a free-standing (001) film of 6 cation layers cut from polar orthorhombic (Pca21) Hf0.5Zr0.5O2, polar axis c, Hf and Zr in alternate planes, with 4 H2O taken up on each face and 1 × (H⁺ taken off on the positive face and H⁺ added on the negative face) per 26 Å² cell
functional: r²SCAN+rVV10
remark: not checked against measurements
⟨M–O⟩ bond length of 2-coordinated O at the positive polar (P⁺) termination: 2.01 Å
average Bader charge of O_2c on the P+ surface: -1.29 e
mean bond distance to the cations for 2-coordinate OH on the positively polarised face: 2.18 Å
average Bader charge of OH coordinated to 2 cations on the positively polarized surface: -0.69 e
mean Bader charge of H2O bound to no cations (at the polarization's positive face): 0.00 e